formula & case & functional & remark & ionisation energy from the bulk band edge (mean of both faces) [eV] \\
\hline
vacuum-separated Hf$_{0.5}$Zr$_{0.5}$O$_2$ (111) slab containing 5 cation layers and constructed from the monoclinic structure (space group P21/c) & alternating Hf and Zr planes, 1 O per surface per 49 Å² cell replaced by 2 Cl each & r²SCAN+rVV10 & the same calculation in HSE06 missed its lab check; the k-mesh can miss a band edge & 8.32 \\